With rev-vdW-DF2//r2SCAN+rVV10, we obtain for the etch step (*N)2SiCl2 + HCl(g) → (*N)SiCl3 + *NH (HCl breaking the Si-N back bond; once the site has reacted with 1 HCl; the site also has a dative bond to *NH2) on Cl/NH-terminated β-Si₃N₄(0001) (6.0 Cl/nm², 6.0 NH/nm²) (computational cell spanning 1.50 nm² in the surface plane) (remark: r2SCAN+rVV10 missed its lab check on barriers; a barrierless path may exist; a higher saddle may lie on the way; includes the relief of any strain from the step before; other bonds change too; the saddle covers only a later part of the step; the saddle covers only part of the step) a reverse activation barrier of 3.19 eV.

With LDA on r2SCAN+rVV10 geometries, we obtain for a shorted capacitor of tetragonal (P4mm) PbTiO3 (001) between Co-ended CoAl(001) electrodes (16 cation planes thick, ending in TiO2 below and PbO above, CsCl-type CoAl strained to fit the film, abrupt single-domain model) (remark: not checked against measurements) a Eup − E_down per unit area of 0.55 J m⁻².

With r2SCAN (VASP), we obtain for Li interstitial at the (111) intrinsic stacking fault in InP (F4̄3m, cubic) (net charge +1 e) a Bader charge of Li at the lowest-energy site in the fault of 0.9 e, a minimum Li–P separation for the most stable site within the fault of 2.558 Å, a Bader charge of Li far from the fault of 0.9 e and a distance from Li to its nearest P neighbor in the bulk-like region far from the fault of 2.543 Å.

Calculations on an O atom (neighbours In at 2.09 Å (which has 5 O), In at 2.12 Å (5 O), In at 2.24 Å (6 O), In at 2.50 Å (5 O); 2.54 Å from the defect) at interstitial H (charge -1; as H on metal; nearest metals In at 1.8 Å, In at 2.2 Å, In at 2.8 Å, In at 3.0 Å and In at 3.3 Å) in amorphous oxide of In and Zn in the atomic ratio 5:1 with HSE06 on r2SCAN geometries (remark: such values missed their lab check; a learned potential made the glass; the structure isn't a minimum in HSE06; usually not the lowest form at this charge; the sign means little, as η is near 1) yield a ¹⁷O quadrupolar coupling constant C_Q of -3.61 MHz and a η (EFG) of 0.94.

With ωB97M-V/C-PCM//B3LYP-D4, we obtain for the aqueous cleavage of the Sn-O bond of Sn(OH)3-OSn(OH)2CH3 (a cluster model of a tin-oxo resist) by H2O2 (keeping its O-O bond) (3 extra explicit H2O, [etchant] = 1 M, incoming ligand coordinates to the metal first) (remark: this method missed its lab check; the change with temperature is unreliable; the metal has fewer neighbors than in many solids, so may react far more easily than its film; the metal may hold too few waters; ωB97M-V's barriers on metals are below measured ones; forms with a further bridge, which can be much lower, were left out) a log₁₀(k_TST/s⁻¹) per bond (80 °C, [etchant] = 1 M) of 6.0.

With ωB97X-D3(BJ), we obtain for the bimolecular gas-phase addition step N₂H₄ + MoOF₄ → Mo(NH₂NH)(OH)F₄ a separation in the product of the hydrogen and nitrogen atoms whose bond was cleaved of 4.05 Å.

With ωB97X-D3(BJ), we obtain for a reaction intermediate of Ti(CH₃)₂Br₂ + Al(CH₃)₃ → Ti(CH₃)₃Br + Al(CH₃)₂Br (ligand exchange, gas phase) (singlet state, old and new bonds both present) a distance between the Ti and Br atoms whose bond is broken in the reaction of 2.64 Å, a Mayer bond order (MBO) of the Ti–Br bond cleaved during the reaction of 0.59, a distance between the Al and C atoms whose bond is broken in the reaction of 2.05 Å, a Mayer bond order (MBO) of the Al–C bond cleaved during the reaction of 0.68, a d(Ti–C) for the bond formed by the reaction of 2.40 Å and a Mayer bond order of the new Ti–C bond made by the reaction of 0.52.

Calculations on Tc_Zr in monoclinic ZrO₂ (charge -1, spin 1, about C1 symmetry, nucleus: Zr with 7 O at 2.06 to 2.28 Å, 3.34 Å from the atom with the most spin) with r2SCAN on HSE06 geometries (remark: hardly checked against measurements for such a metal; the isotropic part lacks core polarization; in a test radical the isotropic part was over 25% off the all-electron value) yield a Zr-91 spin-dipolar hyperfine constant A_dip (A∥ = A_iso + 2A_dip) of -0.48 MHz.

With harmonic transition-state theory on RPBE//rev-vdW-DF2, we obtain for the reaction Al(CH3)3* → Al(CH3)2* + CH3* on Al-terminated RuAl(100) precovered with 6.5 CH3 per nm² (1.07 nm² cell) (remark: the layer rearranges into a higher form than its reference, and a lower one may exist; an adsorbed state may be short-lived; only an estimate, as no saddle converged) a log10 of the site-normalized backward rate constant in s⁻¹ at unit coverages, 300 °C of 6.2.

Calculations on the band of the antisymmetric deformation of CH3 bonded to Si (6 modes per cell) at the reacting site after the step SiMe3(NMe2) → SiMe3* + NMe2* on bare α-quartz SiO2(0001), closed by siloxane bridges (1.4 nm² cell) with r2SCAN+rVV10 (remark: such values missed their lab check in r2SCAN+rVV10; the product may have lower forms) yield a position of the band's lowest-lying mode in the harmonic approximation of 1428 cm^-1 and an ω_harm (highest mode of the band) of 1455 cm^-1.

Calculations on an interstitial O atom close to the interface of amorphous SiO₂ with single-layer MoS₂ (0.1 Å into the monolayer MoS2 from interface 1, bonded to 1 S at charge 0, bonded to 1 S at charge -2) with r2SCAN+rVV10 (remark: one site in one model; includes a wider rearrangement of the stack; not converged with the cell's size; a charge may be bound only by the small cell; the same calculation in HSE06 missed its lab check) yield an effective electron correlation energy, U_eff, of the defect in charge state -1 of -0.03 eV.

With r2SCAN-D4/SMD//B3LYP-D4, we obtain for HF₂⁻ attack on the Si-C bond of SiF₃-CH=CH₂ in water, a cluster model of pristine or plasma-treated low-k dielectric (microsolvated by 3 extra waters, 1 mol/L etchant, associative route) (remark: this method missed its lab check) a ΔGRC relative to isolated reactants (T = 25 °C) of 22.0 kJ mol⁻¹, a ΔG(INT1, adduct) at 25 °C relative to separated reactants of -11.6 kJ mol⁻¹, a relative Gibbs energy of TS2 (Si-F formation and H transfer, 25 °C, separated reactants = 0) of 14.5 kJ mol⁻¹, a ΔG of the second intermediate vs. separated reactants (adduct, 25 °C) of 4.5 kJ mol⁻¹, a Gibbs free energy of TS3 relative to separated reactants, Si-C cleavage with H transfer, at 25 °C of 54.2 kJ mol⁻¹ and a G_rel of the product complex (25 °C, reference: infinitely separated reactants) of -135.0 kJ mol⁻¹.